Simulation summary

orthorhombic In2Mg2Ca3 [Immm]
functional: PBEsol
ΔHf: -0.3 eV/atom